Computed values

Calculations on cubic Ga$_{4}$Bi$_{3}$Sb (space group #215) with HSE06 hybrid DFT (remark: doubtful: it includes the strain energy of another functional's geometry) yield a GaSb–GaBi mixing energy (F-43m endmembers as reference) of 5.242 meV atom⁻¹. With HSE06 hybrid DFT, we obtain for tetragonal Ga$_{2}$BiSb (space group #115) (remark: doubtful: it includes the strain energy of another functional's geometry) a GaSb–GaBi mixing energy (F-43m endmembers as reference) of 7.238 meV atom⁻¹.